Calculated properties

Task: estimate the r2SCAN result for In on Ga's site at the Ga core of the 90° Shockley partial in GaP [F-43m] (Burgers vector 1/6⟨112⟩, line along ⟨110⟩, glide plane (111), core structure: glide set, with the double-period reconstruction, one defect per 15.4 Å of line).
Answer: d<sub>min</sub>(In–X) in bulk, X = any neighboring atom, charge state 0 2.50 Å, Löwdin atomic charge on In in the bulk (q = 0) 0.32 e and relaxation volume in the bulk, charge state 0 10.0 Å^3

Task: estimate the PBEsol result for In on Pt's site at the 1/2⟨110⟩ 60° dislocation in Pt [Fm-3m] (Burgers vector 1/2⟨110⟩, line along ⟨110⟩, glide plane (111), one defect per 8.3 Å of line).
Answer: shortest interatomic distance to In at the core 2.70 Å, net charge of In at the dislocation core from Löwdin population analysis -0.62 e, separation between the most favourable binding site and the centre of the dislocation core 2.2 Å and Voronoi excess volume of its most favourable core site before segregation 7.7 %

Task: estimate the r2SCAN result for In_i in amorphous Y<sub>2</sub>O<sub>3</sub> (for q = +3, averaged over cells with only the lowest-energy site of each counted) (remark: this method missed its lab check; a learned potential made the glass).
Answer: nearest-neighbor distance of In 2.06 Å